Calculated properties

Si-substituted R3m InGaZnO₄ (Zn-site fraction 6.25%, dopant density 7.7×10²⁰ cm⁻³), crystal with Ga and Zn in separate layers, periodic array of neutral dopants, at the undoped r2SCAN lattice, site symmetry m, no spin-orbit coupling; r2SCAN (remark: the same calculation in HSE06 missed its lab check); Fermi level relative to the valence band maximum 3.143 eV; increase in the optical gap ΔE_g,opt 1.421 eV; electron optical mass 0.500 m₀; Drude plasma frequency 2.06 eV
F-43m SiGe containing 2.2×10²⁰ cm⁻³ of P_Si defects (0.926% of Si sites), ordered alloy, periodic array of neutral dopants, at the undoped r2SCAN lattice, no spin-orbit coupling; TASK on r²SCAN geometries (remark: the same calculation in HSE06 missed its lab check); Fermi level relative to the valence band maximum 1.189 eV; electron optical mass 0.324 m₀; Drude plasma frequency 0.961 eV
Bi-doped 3C-SiC (F-43m, 7.6×10²⁰ cm⁻³, 1.56% of Si sites substituted), periodic array of neutral dopants, at the undoped r2SCAN lattice, no spin-orbit coupling; HSE06 on r²SCAN geometries (remark: this method missed its lab check); Fermi level relative to the valence band maximum 2.630 eV; electron optical mass 0.336 m₀; Drude plasma frequency 1.76 eV
3C-SiC (F-43m) with P on 3.7% of the Si sites (1.8×10²¹ cm⁻³), periodic array of neutral dopants, at the undoped r2SCAN lattice, no spin-orbit coupling; TASK on r²SCAN geometries (remark: the same calculation in HSE06 missed its lab check); Fermi level relative to the valence band maximum 2.683 eV; electron optical mass 0.358 m₀; Drude plasma frequency 2.63 eV